DFT results

Ge1 Te4 U1 (space group Cmc21) by r2SCAN => magnetic moment per atom 0.00 μ_B/atom
In2 Te6 Zn3 (space group C2) by r2SCAN+U => magnetic moment per atom 0.00 μ_B/atom
Au1 La1 Tl2 (space group I4/mmm) by r2SCAN => magnetic moment per atom 0.00 μ_B/atom
N2 Ti3 (space group Immm) by r2SCAN => magnetic moment per atom 0.00 μ_B/atom
O9 V3 Zr1 (space group C2/c) by r2SCAN (remark: the magnetic order is undecided) => magnetic moment per atom 0.08 μ_B/atom
B1 Se1 Ta1 (space group P-3m1) by r2SCAN+rVV10 => magnetic moment per atom 0.00 μ_B/atom
Mn2 Ni1 O24 P6 V3 (space group R3) by r2SCAN+U => magnetic moment per atom 0.08 μ_B/atom
Ca1 P1 Rh1 (space group P213) by r2SCAN => magnetic moment per atom 0.00 μ_B/atom
Ca1 P2 Ru2 (space group I4/mmm) by r2SCAN+rVV10 => magnetic moment per atom 0.00 μ_B/atom
C15 HfNi2 (space group Fd-3m) by r2SCAN => magnetic moment per atom 0.00 μ_B/atom
Bi1 Sc4 Te3 (space group I4/mmm) by r2SCAN => magnetic moment per atom 0.00 μ_B/atom
GdTeCl (space group Pmmn) by r2SCAN => magnetic moment per atom 0.00 μ_B/atom